Calculated properties

When Ba2OTe (P4/nmm) is calculated with DFT-r2SCAN, the largest principal value of the r2SCAN BTE lattice thermal conductivity tensor at 300 K is 3.14 W m⁻¹ K⁻¹.

When Pb2Pd2K (C2/m) is calculated with DFT-r2SCAN, the net spin moment is 0.0 μB per atom.

We ran DFT-r2SCAN on SnSrTeO6 (P312) and found that its bulk modulus B is 99 GPa.

We ran DFT-HSE06 on Nb6Sr14O29 (P1) and found that its net spin moment is 0.0 μB per atom.

When Sn4LiSe8 (F-43m) is calculated with r²SCAN+rVV10, the volumetric mass density is 5.54 g/cm^3, the decomposition energy (negative if stable) is 8 meV atom⁻¹, the E_coh is 3.41 eV atom⁻¹ and the DOS at the Fermi level is 0.20 per eV per atom.

We ran DFT-r2SCAN on InZr2C MAX phase and found that its r2SCAN plasma frequency is 3.84 eV, its r2SCAN square-wire resistivity ρ (w = 8 nm, T = 300 K) is 21.4 μΩ-cm, its Ziman resistivity ρ_e-ph at T = 77 K (r²SCAN) is 2.02 μΩ-cm, its τ_Drude (300 K, r2SCAN) is 21.8 fs, its r2SCAN relative temperature coefficient of the electron-phonon resistivity, d(ln ρ)/dT, at 300 K is 0.393 % per K and its ρ_max/ρ_min over crystal directions in r2SCAN is 5.70.

We ran DFT-r2SCAN on Ir2Ni (Pnma) and found that its volume is 13 Å3/atom.

We ran DD-RSH-CAM with spin-orbit coupling on Cd2GeSe4 (I-4) and found that its calculated energy gap is 2.1 eV.